Simulation summary

an extra Rh atom in hydrogenated amorphous silicon carbonitride (SiCN:H) with 39% H, charge +1, Fermi level at mid-gap, mean over cells' lowest sites by r2SCAN+rVV10 on r2SCAN geometries (remark: not checked against measurements; the glass is a bond-switching model; the glass settled further in some cells) => E_sol vs. bulk Rh 2.03 eV, solution energy (atomic Rh reference) -3.75 eV
RuCp2 adsorbed on bare TiN(111), ending in Ti, coverage 1.08 per nm², intact by r2SCAN+rVV10 (remark: partly dissociated, with a bond stretched by over 18%; may include a change of the slab's magnetic state; the slab's magnetism is unchecked; the slab's magnetism is probably much exaggerated; at best metastable, as a reacted form is lower in r2SCAN+rVV10) => surface distortion energy 0.43 eV, molecular deformation energy on adsorption 8.19 eV, E_int between the deformed adsorbate and surface -12.94 eV, E_ads,nl (nonlocal dispersion part of the adsorption energy) -1.00 eV
F-covered W(110) (8.0 F atoms per nm² on the terrace), etch step *WOF3 + *F → WOF4(g) (the W is an adatom, and takes F from the terrace), 1.13 nm² slab cell by rev-vdW-DF2//r2SCAN+rVV10 (remark: not checked against measurements) => reaction energy to the separated products 3.05 eV, energy change of the surface reaction up to the adsorbed products, without desorption 0.88 eV, ΔE_des of the gaseous product 2.17 eV
amorphous oxide with a metal composition of In:Ga:Zn = 1:1:4, O atom (bonded to 4 Zn; 2.72 Å from the defect) at interstitial H (charge +1; as a hydroxyl; nearest metals Zn at 2.3 Å, Zn at 2.4 Å, Zn at 2.5 Å, Zn at 2.6 Å and In at 2.7 Å) by LAK on r2SCAN geometries (remark: such values missed their lab check; a learned potential made the glass) => C_Q(¹⁷O) 1.72 MHz
Si(100)-(2×1), with one H on each dimer atom, then modified (added HCl: 1.7 per nm²), recoil ejection of SiH2 from the surface, kick along the outward normal to the group SiH2 as a whole, which has 2 Si-Si bonds to the surface and whose Si lies 1.82 Å below the highest atom, 1.18 nm² cell at 0 K, one trajectory after a recoil of 6.457 eV by r2SCAN molecular dynamics => strongest force attracting the SiH₂ species back towards the surface 3.58 eV/Å, upward displacement of the SiH₂ at maximum restoring force 0.97 Å, SiH₂ desorption angle, measured from the normal as it comes clear 9 °, in-plane translational energy of SiH₂ on leaving the surface 0.00 eV, internal kinetic energy of SiH₂ at the moment of escape 0.30 eV, lattice kinetic energy as the departing SiH₂ clears the slab 0.67 eV
amorphous In-Ga-Zn oxide (In:Ga:Zn = 1:3:2), O atom (bonded to 1 In and 2 Ga; 3.98 Å from the defect) at an O vacancy holding one H (charge +1; as H on metal; the missing O was bonded to 1 Ga and 3 Zn; nearest metals Ga at 1.7 Å, Zn at 2.1 Å, Zn at 2.1 Å, Zn at 2.3 Å and Ga at 3.0 Å) by r2SCAN (remark: such values missed their lab check; a learned potential made the glass) => C_Q(¹⁷O) 4.80 MHz, EFG tensor asymmetry 0.67
extra Zn atom in H-free amorphous silicon oxycarbide with 9% C, EF = E_CBM − Eg/2 by DD-PBE0 on r2SCAN geometries (remark: not checked against measurements; the glass is a bond-switching model; no lower charge was tried) => preferred charge state 0.00 e
pristine Ru(0001), reaction SiH2(NEt2)2 → SiH2(NEt2)2* (between the inhibitors; SiH2(NEt2)2 = bis(diethylamino)silane) at a full inhibitor layer of (dimethylamino)trimethylsilane (bound by SiMe3(NMe2) → SiC5H14N* + ½ H2; 1.9 per nm²), in-plane cell area 1.57 nm² by optB88-vdW//r2SCAN+rVV10 (remark: not checked against measurements; the inhibitors move aside, over an unknown barrier; the top may be a constrained point on the way into the layer) => ΔETS (vs. separated reactants) -0.30 eV, reaction barrier from the adsorbed state 0.40 eV
aqueous-phase [Zr(OH)(H₂O)₆]3+, pent. bipyramidal, mult. = 1 by ωB97M-V/SMD//B3LYP-D4 with 12 explicit outer waters (remark: a structure keeps a stray imaginary mode) => average net IAO charge on all outer waters combined 0.97 e
one Mg atom on a free-standing pristine TiS₂ monolayer with the octahedral 1T structure, at the saddle point for penetration through the sheet by r2SCAN+rVV10 (remark: the spin state depends on the k-mesh) => μ_Mg (Hirshfeld) 0.01 μ_B, total magnetisation 1.95 μ_B
Al(310) surface (space group Fm-3m), 15.8 Å thick slab, relaxed (1×1) surface, cleaved between atomic layers 0.63 Å apart, Al atom 1.05 Å below the topmost atom by r2SCAN => outward relaxation relative to the bulk-terminated position 0.09 Å, displacement parallel to the surface from the ideal bulk site 0.03 Å, QTAIM atomic charge 0.08 e, shortest Al-Al interatomic distance 2.746 Å
slab model of the orthorhombic Pca21 HfO₂ (111) surface (free-standing, 5 cation layers), P ∥ c, 1 HF(ads) per face, 45 Å² cell by LDA on r2SCAN+rVV10 geometries (remark: not checked against measurements; includes the effect of the field from its faces' net charge) => surface excess energy per unit area relative to the parent crystal and gaseous HF at 0 K, averaged over both sides 0.798 J/m2, energy with respect to the bulk monoclinic (P21/c) phase and isolated HF at 0 K 272.3 meV per cation, total-energy change on adsorption per HF added to the pristine slab (negative if stabilizing) -2.441 eV